Calculated properties

[r2SCAN+SOC] CsBiN in C2/m, (010)-oriented surface, 8.1 Å thick layer: density of states within about 0.2 eV of the Fermi level = 0.737 states/eV per atom
[AM05] TaW₂CrN₄ in P1, neutral V_W defect (site 2 of 2), 32-atom supercell, elemental reference states (remark: doubtful: it includes the strain energy of another functional's geometry): formation energy = -0.35 eV
[HSE] TaMo3Se6Te2 in P3m1: largest spin moment on one atom = 0.482 μB
[HSEsol] Mo₂IrNiGe₂ in P-4m2, (001)-oriented surface, 6.3 Å thick layer: work function = 4.31 eV
[HSE12s] PtPd₃Au₂ in P4/mmm, neutral Pt_Au defect, supercell size: 24 atoms: density of states within about 0.4 eV of the Fermi level = 0.802 states/eV per atom
[r²SCAN] Hf₂TaSi₂ in P4/mbm, (100)-oriented surface, 16.9 Å thick layer: mean distance to the nearest neighbour = 2.573 Å, distance between the film's outermost nuclei = 15.72 Å, shortest distance between two atoms = 2.417 Å
[r²SCAN] Ag4Cu in R-3m, (0001) surface, 11.4 Å film: density of states within about 0.2 eV of the Fermi level = 0.270 states/eV per atom
[GGA-PBEsol] Rb2TiBrCl5 in I4mm: computed band gap = 1.78 eV
[optB88-vdW] Sc₂ZnN in Cmcm, (001)-oriented surface, 8.8 Å thick layer: density of states within about 0.2 eV of the Fermi level = 0.737 states/eV per atom
[HSE] PbCuF₄ in C2/m, (010)-oriented surface, 11.5 Å thick layer: magnetic moment = 0.17 μB per atom
[HSE] CaIr₂Zn₄ in I4/mmm: density of states within about 0.2 eV of the Fermi level = 0.361 states/eV per atom
[PET-MAD-S 1.6 (machine-learned potential)] Fr₂Se in Fm-3m: shear modulus (Hill average) = 4.79 GPa, Young's modulus (Hill average) = 12.47 GPa, elastic constant C11 = 24.81 GPa, elastic constant C12 = 3.43 GPa, elastic constant C44 = 2.60 GPa, Poisson's ratio (Hill average) = 0.303
[BEEF-vdW] TaCo₆Al₅ in Cmmm, (010)-oriented surface, 18.3 Å thick layer: density of states within about 0.2 eV of the Fermi level = 0.577 states/eV per atom, spin polarisation near the Fermi level = 19.12 %, largest spin moment on one atom = 0.381 μB
[vdW-DF3-opt2] Mg₃RhCu₂In₃, thin (10-10)-oriented layer, roughly 13 angstroms thick, using the ordered phase's crystallographic axes, outermost indium atoms replaced by mercury: work function = 4.34 eV
[PBEsol+DMFT] RuIrCu in P4/nmm, (001) surface, 10.8 Å film: largest lasting moment of a d shell in the paramagnet = 0.286 μB, largest instantaneous moment of a d shell = 1.644 μB, mass enhancement of the quasiparticles = 1.196
[PET-OMat-S (machine-learned potential)] ZrNbCAs in P-3m1, (11-20) surface, 8.4 Å film: surface energy = 2.00 J/m²